First-principles data

K2Sb2Th (P-3m1) by HISS+SOC (remark: without LO-TO splitting) => highest zone-center phonon 148 cm⁻¹
InAl4BAs6 (P3m1) by SevenNet-0 (machine-learned potential) (remark: without LO-TO splitting) => highest zone-center phonon 464 cm⁻¹
Ag2LaLi (R-3m) by PBEsol (remark: without LO-TO splitting) => highest zone-center phonon 368 cm⁻¹
HfN2Zn (I-42d), (001) biaxial strain, ε_∥ = +2.4%, ε_⊥ = 0 by PBEsol (remark: without LO-TO splitting) => highest zone-center phonon 715 cm⁻¹
AlIn2N5Sc2 (R3m) by r2SCAN+D3(BJ) (remark: without LO-TO splitting) => highest zone-center phonon 688 cm⁻¹
β-Ga2O3, +1% (001) biaxial strain by r²SCAN (remark: without LO-TO splitting) => highest zone-center phonon 755 cm⁻¹; vs expt.: unstrained Ga2O3 (β, C2/m): highest zone-centre phonon = 763 cm⁻¹ (298 K, Ag(10), highest Raman-active mode)
Mg7CdO8 (Cmmm) by r²SCAN (remark: without LO-TO splitting) => highest zone-center phonon 645 cm⁻¹
Ba2NF (R-3m), at 6 GPa by r²SCAN (remark: without LO-TO splitting) => highest zone-center phonon 418 cm⁻¹
Ge3W2 (I4/mmm) by PBEsol (remark: without LO-TO splitting) => highest zone-center phonon 230 cm⁻¹
Mo6PtCu (Pm-3) by PBEsol (remark: without LO-TO splitting) => highest zone-center phonon 270 cm⁻¹
BaCu2Se2 (P-3m1) by SevenNet-0 (machine-learned potential) (remark: without LO-TO splitting) => highest zone-center phonon 181 cm⁻¹
TaPd2Al (P4/mmm), +2% biaxial strain in the (001) plane, other dimensions held by HISS+SOC (remark: without LO-TO splitting) => highest zone-center phonon 266 cm⁻¹